First-principles data

Task: estimate the r2SCAN result for orthorhombic Ti₃Mo₅N₈ in Pmm2 (+3% uniaxial deformation along [001], cell otherwise fixed).
Answer: electronic DOS in a window of about ±0.4 eV centered on the Fermi energy 0.327 states/eV per atom, E_strained − E_unstrained 14.86 meV/atom and uniaxial stress (tension positive) 15.88 GPa

Task: estimate the PBEsol result for rhombohedral Li₃Ni₃AgO₈ in R3̄m ((0001) plane strained biaxially by +3%, remaining dimensions unchanged) (remark: doubtful: the average over energy may be far from the value at the Fermi level itself, and can even change the other way).
Answer: electronic DOS in a window of about ±0.4 eV centered on the Fermi energy 0.514 states/eV per atom

Task: estimate the r2SCAN result for hexagonal MgRh₆P₄ in P6̄m2 ((0001) plane strained biaxially by +2%, remaining dimensions unchanged).
Answer: electronic DOS in a window of about ±0.4 eV centered on the Fermi energy 0.451 states/eV per atom, E_strained − E_unstrained 16.01 meV/atom and average in-plane stress (tensile positive) 9.114 GPa

Task: estimate the PBEsol result for NbNi9Al2 in P4/mmm (-1.5% uniaxial strain along [100]) (remark: doubtful).
Answer: electronic DOS in a window of about ±0.4 eV centered on the Fermi energy 0.498 states/eV per atom

Q: What does PBEsol give for La5Pb3Br in P63/mcm (on the lattice of La5Pb3Cl)?
A: The electronic DOS in a window of about ±0.4 eV centered on the Fermi energy is 0.871 states/eV per atom.

Task: estimate the WC result for ZrTi3Si8 in C222.
Answer: electronic DOS in a window of about ±0.4 eV centered on the Fermi energy 0.344 states/eV per atom

Task: estimate the PBEsol result for trigonal Sn₂Ta₄C₃Ge₃ in P3m1.
Answer: electronic DOS in a window of about ±0.4 eV centered on the Fermi energy 0.579 states/eV per atom

Task: estimate the r2SCAN result for monoclinic MoTa₃O₈ in Cm (pressure: 6 GPa).
Answer: electronic DOS in a window of about ±0.4 eV centered on the Fermi energy 0.208 states/eV per atom

Q: What does PBEsol give for orthorhombic TaNbMo₂Ni₁₂ in Pmm2 (biaxial ε∥ = -0.75%, (001) plane)?
A: The electronic DOS in a window of about ±0.4 eV centered on the Fermi energy is 0.674 states/eV per atom.

Q: What does LDA give for trigonal Ti₆C₅N in P3̄m1 (constrained to the Zr₆C₅N lattice)?
A: The electronic DOS in a window of about ±0.4 eV centered on the Fermi energy is 0.253 states/eV per atom.

Q: What does vdW-DF give for orthorhombic Ru₄IrCu₃Al₆ in Amm2 (biaxial ε∥ = +1%, (001) plane)?
A: The electronic DOS in a window of about ±0.4 eV centered on the Fermi energy is 0.495 states/eV per atom.

Q: What does r2SCAN+rVV10 give for monoclinic Hf₅ZrN₆ in P2/m (under uniaxial strain of +1% in the [010] direction)?
A: The electronic DOS in a window of about ±0.4 eV centered on the Fermi energy is 0.294 states/eV per atom.

Q: What does PBE give for monoclinic Nb₃TiSe₈ in C2/m?
A: The electronic DOS in a window of about ±0.4 eV centered on the Fermi energy is 0.640 states/eV per atom.

Task: estimate the PBEsol result for monoclinic PbGe₅ in C2/m (+3% uniaxial deformation along [100], cell otherwise fixed).
Answer: electronic DOS in a window of about ±0.4 eV centered on the Fermi energy 0.222 states/eV per atom and uniaxial stress (tension positive) 2.846 GPa

Task: estimate the WC result for Ti4RhAl7 in Pmmm.
Answer: electronic DOS in a window of about ±0.4 eV centered on the Fermi energy 0.658 states/eV per atom

Task: estimate the PBE+D3 result for Hg-1223 (HgBa₂Ca₂Cu₃O₈) (remark: doubtful: the average over energy may be far from the value at the Fermi level itself, and can even change the other way).
Answer: electronic DOS in a window of about ±0.4 eV centered on the Fermi energy 0.144 states/eV per atom

Q: What does AM05 give for trigonal W₂MoN₃ in P3m1 (biaxial ε∥ = -1%, (0001) plane)?
A: The electronic DOS in a window of about ±0.4 eV centered on the Fermi energy is 0.645 states/eV per atom and the average in-plane stress (tensile positive) is -4.745 GPa.

Task: estimate the revPBE result for trigonal In₃Au₂CuSn₆ in P3̄m1.
Answer: electronic DOS in a window of about ±0.4 eV centered on the Fermi energy 0.412 states/eV per atom

Task: estimate the PBEsol result for orthorhombic NaNiO₂ in Cmcm (alternating spin-up and spin-down (001) planes) (remark: doubtful: the average over energy may be far from the value at the Fermi level itself, and can even change the other way).
Answer: electronic DOS in a window of about ±0.4 eV centered on the Fermi energy 0.340 states/eV per atom

Q: What does PBE give for tetragonal CoFePtNi₉ in P4mm?
A: The electronic DOS in a window of about ±0.4 eV centered on the Fermi energy is 1.271 states/eV per atom, the degree of spin polarisation around EF is -61.27 % and the largest on-site spin moment is 2.869 μ_B.

Task: estimate the LDA result for hematite (Fe₂O₃) (NSP calculation).
Answer: electronic DOS in a window of about ±0.4 eV centered on the Fermi energy 1.269 states/eV per atom

Q: What does PBEsol give for hexagonal LiCo₆Bi₄ in P6̄m2?
A: The electronic DOS in a window of about ±0.4 eV centered on the Fermi energy is 1.072 states/eV per atom, the degree of spin polarisation around EF is -36.36 % and the largest on-site spin moment is 1.189 μ_B.

Task: estimate the rSCAN result for orthorhombic RuCo₃PdSi₁₀ in Imm2.
Answer: electronic DOS in a window of about ±0.4 eV centered on the Fermi energy 0.349 states/eV per atom

Q: What does TPSS give for hexagonal Mg2Ni in P6222?
A: The electronic DOS in a window of about ±0.4 eV centered on the Fermi energy is 0.503 states/eV per atom.